Simulation summary

vdW-DF-C09 gives a (100)-oriented Cu5Ni2 surface (space group C2/m, no. 12) (slab thickness = 4.1 Å) an E_surf of 2.66 J/m².